First-principles data

* LiMgSb (P4/nmm): r2SCAN+rVV10 E_form -0.6 eV atom⁻¹
* tetragonal cesium nickel selenide (Cs2NiSe16) (P-4b2, no. 117): r2SCAN+rVV10 E_form -0.3 eV atom⁻¹